Q: What does r²SCAN give for SrCaCu (space group P-62m)?
A: The crystallographic density Dx is 3.36 g/cm3, the formation energy with respect to competing phases is 103 meV atom⁻¹, the cohesive energy is 2.56 eV per atom and the D(EF) is 0.87 per eV per atom.

Q: What does LAK give for K2Mg3SiP4 (space group C222, orthorhombic)?
A: The crystallographic density Dx is 2.08 g/cm3 and the formation energy with respect to competing phases is 35 meV atom⁻¹.